Compound & Space group & System & Functional & Donor CTL below the CB minimum [eV] & Acceptor level above the VBM [eV] & Distance of the deepest charge transition level from the closer band edge [eV] & Formation energy of interstitial H⁺ with the Fermi level at the valence band maximum (H$_2$ gas reference) [eV] \\
\hline
RhP$_2$O$_6$ & C2/c, #15 & interstitial hydrogen atom & r²SCAN, against HSE06's band edges & 1.35 & 2.56 & 1.35 & -0.07 \\